Calculated properties

[r2SCAN-D4//ωB97X-D3(BJ)] the gas-phase oxidative addition TaHCp2 + N2H4 → TaH(NH2)2Cp2 (remark: the same calculation in ωB97M-V missed its lab check on transition metals' reaction enthalpies; strong spin-orbit coupling is left out): enthalpy of reaction at 298 K = -265.6 kJ/mol
[ωB97M(2) with measured sublimation enthalpies] the reaction MoH2Cp2(g) + 5 O2(g) → Mo(s) + 10 CO(g) + 6 H2(g) (remark: the same calculation in ωB97M-V missed its lab check): reaction enthalpy at 298 K = -13.54 eV
[ωB97M-V//ωB97X-D3(BJ)] e + TeCl(NiPr2) → NiPr2 + TeCl+ + 2e (dissociative ionization, gas phase) (remark: not checked against measurements): thermochemical onset at 0 K = 10.84 eV
[HSE06-D3(BJ)//r2SCAN+rVV10] Si0.5Ge0.5(100) surface with OH on the Si atom and H on the Ge atom of every dimer, on alternating sides of the dimer row, etch step (*Ge)2(*GeH)Si(OH) + HCl(g) → (*Ge)(*GeH)SiCl(OH) + *GeH (HCl breaking the Si-Ge back bond), central Si with r(Si–O) = 1.66 Å and r(Si–Ge) = 2.38, 2.39, 2.46 Å before reaction, scissile bond 2.39 Å, A_cell = 1.22 nm² (remark: its k-points omit Γ, so the gap may be too wide; one random arrangement of the alloy): calculated Eg of the thin slab before reaction, surface states included = 1.89 eV, E_HOMO (slab, before reaction, vs. vacuum) = -4.99 eV, lowest unoccupied orbital energy of the initial slab on the absolute vacuum scale = -3.10 eV, calculated HOMO–LUMO gap of the thin slab after the step (including surface states, any gaseous product removed) = 2.00 eV, highest occupied eigenvalue of the reacted slab, referenced to the vacuum level, with no gas-phase products present = -5.31 eV, lowest unoccupied energy level of the slab relative to vacuum after the reaction step and removal of any gaseous product = -3.31 eV
[r2SCAN] amorphous Ga-Zn mixed oxide with a molar Ga-to-Zn ratio of 1:5, O atom (bonded to 4 Zn; 3.17 Å from the defect) at an O vacancy (charge 0; the missing O was bonded to 1 Ga and 3 Zn; nearest metals Ga at 1.4 Å, Zn at 1.7 Å, Zn at 2.0 Å, Zn at 2.3 Å and Zn at 3.4 Å) (remark: such values missed their lab check; a learned potential made the glass): C_Q (e²qQ/h) of ¹⁷O = 2.47 MHz, quadrupolar asymmetry parameter ηQ = 0.65
[transition-state theory on r2SCAN+rVV10 with PBEsol's prefactor] a single Ru adatom at an A step (with a square microfacet), with Ni in every third site of its edge, of Ru(0001) (remark: this method missed its lab check on barriers; the program warned about an electronic state; functionals disagree on its spin; the slab's magnetism may be an artefact; the added element's arrangement is assumed; the prefactor is assumed, and may be tenfold off): rate constant k(25 °C) per path for descent of the step by the exchange mechanism = 36000 s⁻¹, rate constant k(100 °C) per path for descent of the step by the exchange mechanism = 1.5e+06 s⁻¹, rate constant k(250 °C) per path for descent of the step by the exchange mechanism = 9.9e+07 s⁻¹, rate constant k(400 °C) per path for descent of the step by the exchange mechanism = 1e+09 s⁻¹
[rev-vdW-DF2] transition state for N penetration into the Si-terminated PtSi(011) surface, b < a < c, 1.3 × 10¹⁴ cm⁻² N, between the most stable sites down to 2.37 Å and from 2.37 to 4.73 Å below the surface: N vibrational frequency (lower of two transverse modes, frozen lattice) = 415 cm^-1, higher of the two N vibrational frequencies perpendicular to the path (host atoms fixed) = 896 cm^-1
[r2SCAN+rVV10] bare Ir(111), band of the C-H stretch of CH3 bonded to N (the higher in wavenumber of 2 such; 2 modes per cell) at the reacting site after the step SiMe3* → SiMe2* + Me* (earlier: SiMe3(NMe2) dissociates at its bond to NMe2), 1.0 nm² cell (remark: such values missed their lab check in r2SCAN+rVV10; the product may have lower forms): minimum harmonic wavenumber among the band's modes = 3004 cm^-1, harmonic wavenumber of the highest mode in the band = 3011 cm^-1
[r2SCAN+rVV10] Ge dangling-bond defect of the Ge_2O≡Ge type near the interface of HfO2 on Ge(001), 0.4 Å into the Ge from interface 2, the lower (001) face of Ge against HfO2, total charge 0, reaction: Ge-H + H2O → Ge-OH + H2 (remark: one path at one site in one model; an end point may not be fully relaxed; may include a change elsewhere in the stack; more than one step, with one saddle converged; the path dips below its start; not checked against measurements): Ea (forward) = 0.14 eV
[PBEsol on r2SCAN+rVV10 geometries] a free-standing (0001) film of 7 cation layers cut from wurtzite (P63mc) AlN, 2×2 cell, with 3 × (OH⁻ added on the positive face and H⁺ added on the negative face), doped with 1 Ga for Al per 33 Å² cell, dopants in the middle layers (remark: not checked against measurements; sensitive to the arrangement of H; its sign can depend on which middle layer the dopants took): vacuum-level offset of the doped film minus that of the undoped film (positively polarized surface relative to negatively polarized surface) = -0.08 eV
[r2SCAN] molybdenum hemicarbide (Mo2C) in No. 60, uniaxial tension along [001] in the ζ-Fe2N-type cell (a < c < b), remaining stress components fully relaxed (remark: past the first instability in r2SCAN): effective elastic modulus of the slowest sound wave at tensile strain ε = 15% = 32.4 GPa, effective elastic modulus of the slowest sound wave at tensile strain ε = 17.5% = 17.8 GPa
[HSE06 (partly with r2SCAN force constants) + T-matrix] 4H-SiC in P63mc, Sn on Si's site, 4H polytype, hexagonal (h) Si site, neutral (remark: not checked against measurements; from a small supercell, whose images affect the defect strongly): lowest resonance frequency in phonon scattering from the phase shifts, including broad resonances = 4.8 THz
[r2SCAN] titanium(III) nitride (TiN) in No. 225, ordered alloy formed by replacing 1 out of every 8 Ti atoms with Fe, neutral Ti7FeN8 cell of symmetry Fm-3m, in tension along [100], other stresses relaxed: length of the most stretched Fe–N bond at 12.5% tensile strain = 2.499 Å, length of the most stretched Fe–N bond at 15% tensile strain = 2.567 Å, length of the most stretched Fe–N bond at 17.5% tensile strain = 2.638 Å, length of the most stretched Fe–N bond at 20% tensile strain = 2.708 Å
[HSE06] carbon substituting for oxygen together with added hydrogen near the amorphous HfO2/amorphous In3GaZn2O8 interface, 0.5 Å into the a-In3GaZn2O8 from interface 1 (remark: one site in one model; one charge is only metastable; the glass itself may hold the carrier; the passivant doesn't stay bonded at the defect; includes a wider rearrangement of the stack; this method missed its lab check): ε(+5/+4) − E_VBM, a-In3GaZn2O8 = 2.66 eV, ε(+3/-1) − E_VBM, a-In3GaZn2O8 = 2.46 eV
[r2SCAN molecular dynamics] Si(100)-(2×1) with Cl-saturated dimers (1 Cl on each dimer Si), one impact of a neutral 75 eV Ar atom, 0° incidence, targeted 0.1 Å from the center of the widest gap between the uppermost atoms, passing 1.90 Å from Si at −1.2 Å and 0.15 Å from Si at −2.5 Å relative to the top, 0 K slab (remark: the slab is thin for this impact; one trajectory, not a mean): final kinetic energy Ek of the atoms left behind after a 544 fs simulation = 2.72 eV, ΔE_pot(t_end = 544 fs) = 13.13 eV, cumulative energy removed by heat-bath damping at the end of the run (t = 544 fs) = 8.85 eV
[RPBE+D4] intragranular diffusion of Co in bulk Cu (remark: the same calculation in r2SCAN missed its lab check): Em of the Co–vacancy complex on Cu sites = 1.03 eV
[r2SCAN] a-In–Ga–Zn–O with cation ratio In:Ga:Zn = 2:3:1, O atom (bonded to 1 In and 2 Ga; 2.78 Å from the defect) at an O vacancy holding one H (charge +1; as H on metal; the missing O was bonded to 1 In and 2 Ga; nearest metals Ga at 1.8 Å, In at 2.2 Å, Ga at 2.5 Å, Ga at 3.4 Å and Ga at 3.8 Å) (remark: such values missed their lab check; a learned potential made the glass; the sign means little, as η is near 1): C_Q (e²qQ/h) of ¹⁷O = 4.20 MHz, quadrupolar asymmetry parameter ηQ = 0.90
[DD-r2SCAN] tetragonal strontium titanium trioxide in No. 140, V_Ti, net magnetization 1 μB (q = -1), 0 μB (q = -2), metastable geometry for q = -2 (remark: one charge is never the lowest (negative U); depends on the cell's size; may include a distortion of the host itself): generalized coordinate change ΔQ, charge states -1/-2 = 3.03 amu^½ Å, maximum atomic displacement between charge states -1 and -2 = 0.29 Å
[ωB97M-V/SMD//B3LYP-D4] the aqueous oxidation of the In-As bond of In(OH)2(H2O)-AsH2 (a cluster model of InAs) by Br2, 3 further explicit waters, etchant at 1 mol/L, multistep oxidation (remark: this method missed its lab check; rough, as its top isn't a saddle; the metal has fewer neighbors than in many solids, so may react far more easily than its film; the metal may hold too few waters; ωB97M-V's barriers on metals are below measured ones): solvation contribution to the Gibbs free energy of activation (implicit solvent, 25 °C) = 101.4 kJ/mol, ZPE correction to the activation free energy at 25 °C = 7.9 kJ/mol, thermal correction to ΔH‡ at 25 °C (ZPE not included) = -4.0 kJ/mol
[HSE06 ΔSCF on r2SCAN+rVV10 geometries] clean (0001) surface of β-Si3N4, Pt atom (bonded to 5 C, and to N of the surface) of intact adsorbed Pt(MeCp)Me3, at a coverage of 0.67/nm² (remark: its lab check passed, but had no case like this; the surface is metastable, as it has a lower form; partly dissociated, with a bond stretched by over 18%; its calibration, in a metal, may not carry over; at best metastable, as a reacted form is lower; less sure for a transition metal in a compound): binding energy Eb of the platinum 4f7/2 level with respect to the vacuum level of the surface without adsorbates (calibrated to one measured line) = 79.68 eV
[r2SCAN on HSE06 geometries] wurtzite gallium mononitride, As_N-As_N associate, charge +1, spin 1/2, about Cs symmetry, nucleus: As with 4 Ga at 2.28 to 2.34 Å, part of the defect and with the most spin, mean of 2 alike: ⁷⁵As nuclear quadrupole coupling constant = 134 MHz, Voronoi atomic spin population ρ = 0.257 electrons
[RPBE//rev-vdW-DF2] SiI2N(C(CH3)(NCH(CH3)2))(CH(CH3)2)* → iPr-amd* + SiI2* on the Co/Si-terminated CoSi2(110) surface, iPr-amd: N,N'-diisopropylacetamidinate (remark: not checked against measurements; an adsorbate has partly split): energy of reaction with all species adsorbed separately = -0.54 eV
[HISS + transition-state theory with a kT/h prefactor] regular silicon-oxygen bond near the interface of amorphous Y2O3 on amorphous SiO2, 0.7 Å into the amorphous SiO2 from interface 1, total charge 0, reaction: Si-O + H2 → Si-H + H-O (remark: one path at one site in one model; may include a change elsewhere in the stack; not checked against measurements): log10 of the zero-point-energy-corrected forward reaction frequency in Hz (s⁻¹) at 125 °C = -5.9, log10 of the zero-point-energy-corrected forward reaction frequency in Hz (s⁻¹) at 400 °C = 2.0, base-10 logarithm of the reverse rate constant (s⁻¹) including zero-point energy at 125 °C = -5.9, base-10 logarithm of the reverse rate constant (s⁻¹) including zero-point energy at 400 °C = 2.0
[optB88-vdW//rev-vdW-DF2] SiH3CH3* → CH3* + SiH3* on C54-TiSi2(111) (Si-terminated) with 17.6 Ti/nm² preadsorbed, 1.36 nm² of surface per periodic cell (remark: the same calculation in rev-vdW-DF2 missed its lab check on clean surfaces' barriers; the program warned about an electronic state; an adsorbed state may be short-lived; it may split as it lands; the barrier may be far too high, as the path may not begin at the reactant's lowest pose; the path may rise further; only an estimate, as no saddle converged; further bonds break past the saddle): activation barrier relative to the adsorbed reactant = 1.59 eV